Calculated properties

PBE+D3(BJ) predicts that In3TeSeS (space group Cm) has a ΔEf of -0.43 eV/atom.
PBEsol predicts that Tl2BiSbTe4 (space group C2/m) has a ΔEf of -0.24 eV/atom.
Measurements on Pd2Si (P-62m) find a formation enthalpy of -0.8297 eV/atom. LDA predicts that Pd2Si (space group I4/mmm) has a ΔEf of -0.68 eV/atom.
PBEsol gives CaTi2S4 (space group Fd-3m) a ΔEf of -1.46 eV/atom.
PW91 predicts that W3NbSi8 (space group C2/m) (remark: doubtful: it includes the strain energy of another functional's geometry) has a ΔEf of -0.32 eV/atom.
PBEsol gives NiCu5 (space group P-3m1) a ΔEf of 0.00 eV/atom.
Measurements on CoSi (P213) find a formation enthalpy of -100 kJ/mol, or -0.52 eV/atom (298 K). SCAN predicts that cobalt monosilicide (space group Fm-3m) (remark: doubtful: it includes the strain energy of another functional's geometry) has a ΔEf of 0.28 eV/atom.
r2SCAN+rVV10 gives CdVO3 (space group Cmcm) (remark: doubtful: it includes the strain energy of another functional's geometry) a ΔEf of -2.11 eV/atom.